DFT-PBE run on Ba2SnTiO6 (space group P4/mmm, tetragonal), +1.6% biaxial strain in the (001) plane finished: E_strain = 5.916 meV/atom, mean in-plane normal stress in the tension-positive convention = 4.309 GPa
PBE+U run on CdMnV2O6 (space group Pc, monoclinic) finished: formation energy = -2.1 eV/atom
DFT (LDA) run on ordered Ge0.25Si0.75 (space group P2/m, monoclinic), -2.4% biaxial strain in the (100) plane finished: wavenumber of the lowest-lying optical phonon at the Brillouin zone centre (negative if imaginary) = 73.56 cm-1
MACE-MPA-0 (machine-learned potential) run on TlLiTi4O8 (space group F-43m, cubic) finished: volume = 12 Å3/atom
PET-OMAD-S (machine-learned potential) run on Ge11C (space group Cm, monoclinic) finished: formation energy = 0.2 eV/atom
DFT-PBE run on CoAu2Ag (space group Pmm2), +0.5% biaxial strain in the (001) plane finished: calculated VBM–CBM gap = 0.0 eV
DFT-PBEsol run on Au3AgSn4 (space group Pmma, orthorhombic) finished: calculated VBM–CBM gap = 0.0 eV
DFT-PBEsol run on Al4PSb2As (space group Pmm2, orthorhombic), at 8 GPa finished: wavenumber of the lowest-lying optical phonon at the Brillouin zone centre (negative if imaginary) = 47.95 cm-1